DFT results

- CaThNb2O8 [I-4]: DFT (r2SCAN) net magnetization 0.0 μ_B/atom
- MgPtO3 [R-3]: hybrid DFT (HSE06) net magnetization 0.0 μ_B/atom
- Mg3TeSe2 [P63/mmc]: r2SCAN+rVV10 net magnetization 0.0 μ_B/atom
- Zn2SiS2 [R3m]: DFT (r2SCAN) net magnetization 0.0 μ_B/atom
- AgAuIn2Te2Se2 [C2]: r2SCAN+rVV10 net magnetization 0.0 μ_B/atom
- AlNbO3 [Pmn21]: DFT (r2SCAN) net magnetization 0.0 μ_B/atom
- BiScAlTe3 [P-3m1]: r2SCAN+D4 net magnetization 0.0 μ_B/atom
- ordered Cs0.5Rb0.5IrTaO6 [Imm2]: DFT (r2SCAN) net magnetization 0.0 μ_B/atom